1. perovskite-type BaTiO3 in which sodium replaces 1 of the barium atoms and tantalum replaces 1 of the titanium atoms in 8 formula units, one quasirandom supercell, relaxed to zero stress, Cm, pseudocubic axes chosen so that a ≤ b ≤ c: r2SCAN+rVV10 (remark: not checked against measurements; includes local shifts around the defects) mean Ti polar displacement along the a axis 0.104 Å, mean polar off-centring of titanium along the b axis 0.104 Å, mean polar displacement Δ_Ti along c 0.101 Å
2. a (110) superlattice of perovskite SrTiO3 and SrHfO3, 2 and 2 cation planes in turn, stress-free, space group Pc, pseudocubic axes a ≤ b: DFT-LDA (remark: not checked against measurements; omits the quantum motion that keeps real SrTiO3 non-polar) mean Ti polar displacement along the a axis 0.007 Å, mean polar off-centring of titanium along the b axis 0.007 Å, mean polar displacement Δ_Ti along c 0.130 Å